cubic NbRb₃Te₄ in I4̄3m; HSE06; theoretical band gap: 1.84 eV
monoclinic Bi₄Sb₂S₉ in Cm; HSE06+D3(BJ); theoretical band gap: 1.08 eV